Calculations on Rb3Ag2NiCl9 (P-3m1) with DFT-HSE06 yield a sizes of the largest moments within atomic spheres (Ni) of 1.60 μB.
With DFT-HSE06, we obtain for Tl$_2$WCl$_6$ (I4/mmm) a sizes of the largest moments within atomic spheres (W) of 1.20 μB.